Calculations on Ti₂FeAl₃ [R3̄m] with MVS yield a calculated band gap Eg of 0.00 eV. With DFT (LDA), we obtain for calcium selenogallate [I422] (remark: without LO-TO splitting) a highest phonon wavenumber at q = 0 (without LO–TO splitting) of 292 cm^-1.